Simulation summary

| Compound | Space group | Functional | States at the Fermi level [per eV per atom] |
|---|---|---|---|
| AgMn₃(BO₃)₄ | No. 155 | r2SCAN+U | 0.097 |
| Ca₃Ag₃Sn | No. 12 | r²SCAN | 0.47 |
| Y₂Ni₂Au | No. 65 | r²SCAN | 0.72 |
| Sc3Mo2Ge4 | Pnma | r²SCAN | 0.59 |
| AgGa₆Al₂ | No. 187 | r²SCAN | 0.40 |
| Sc₃Pd₂Ag₄ | No. 15 | r²SCAN | 0.51 |
| ScRuPdZn | Pmmm | r²SCAN | 0.37 |
| Zr₂RhPd | No. 38 | r²SCAN | 0.77 |
| Zr₄Al₁₁Ge | No. 47 | r²SCAN | 0.29 |
| RbCoNp₂S₄ | No. 63 | r²SCAN | 0.20 |
| Sc₅Pd₄Cu | No. 123 | r²SCAN | 0.63 |
| YIn₂F₄ | No. 139 | r²SCAN | 0.11 |
| RhIr₂Zn | No. 12 | r²SCAN | 0.91 |
| Co2FePdSe6 | R3 | r²SCAN | 0.55 |
| BaMgSn3 | I4mm | r²SCAN | 0.38 |
| Sb₂S | No. 164 | r2SCAN+rVV10 | 0.040 |
| WMo₂ | No. 65 | r²SCAN | 0.49 |
| Nb9WO25 | C2 | r2SCAN+U | 0.14 |
| Y5Ru2Au | I4/mcm | r²SCAN | 0.79 |
| Ru₃Ge₇ | No. 229 | r²SCAN | 0.42 |
| type-I clathrate NaBa₃Si₂₃ | - | r²SCAN | 0.37 |
| Y₃Au₇Al₄ | No. 12 | r²SCAN | 0.43 |
| Pd₂PtP | No. 62 | r²SCAN | 0.37 |
| Gd₄CoI₅ | No. 2 | r2SCAN+rVV10 | 0.13 |
| Fe₅Pd₂Pt₅ | No. 12 | r²SCAN | 0.57 |
| Pt₃Zn₂Ga | No. 164 | r²SCAN | 0.42 |
| BaSrAs6 | Cm | r2SCAN+rVV10 | 0.061 |
| Sc₂Zr | No. 155 | r²SCAN | 1.12 |
| ScZrCu6 | Pmm2 | r²SCAN | 0.47 |
| PaAgSbN | P4/nmm | r²SCAN | 0.091 |
| ordered Ni₃As₀.₅P₀.₅ | No. 38 | r²SCAN | 0.71 |
| Mg₃Co₇B₂ | No. 166 | r²SCAN | 0.36 |